Computed values

product complex of the gas-phase protolysis Ir(acac)(CO)2 + HBr → IrBr(CO)2 + Hacac, singlet; Hacac: acetylacetone (enol), acac: acetylacetonate by r2SCAN-D4//ωB97X-D3(BJ) (remark: not checked against measurements) => 298 K enthalpy referenced to the isolated reactants -56.2 kJ/mol
the reactant complex of the gas-phase protolysis MoO2(acac)2 + CH3OH → MoO2(CH3O)(acac) + Hacac, singlet; Hacac: acetylacetone (enol), acac: acetylacetonate by PBE0-D3(BJ)//ωB97X-D3(BJ) (remark: not checked against measurements) => 298 K enthalpy referenced to the isolated reactants -35.4 kJ/mol
reactant complex of the gas-phase oxidative addition Ru(Me-amd)2(CO) + CH3OH → RuH(Me-amd)2(CH3O)(CO), singlet; Me-amd: N,N'-dimethylacetamidinate by r2SCAN-D4//ωB97X-D3(BJ) (remark: not checked against measurements) => 298 K enthalpy referenced to the isolated reactants -80.9 kJ/mol
the reactant complex of the gas-phase silylation Ni(tmeda)Cl2 + SiH2Cl2 → Ni(SiHCl2)(tmeda)Cl + HCl, triplet; tmeda: tetramethylethylenediamine by PBE0-D3(BJ)//ωB97X-D3(BJ) (remark: not checked against measurements) => 298 K enthalpy referenced to the isolated reactants -23.3 kJ/mol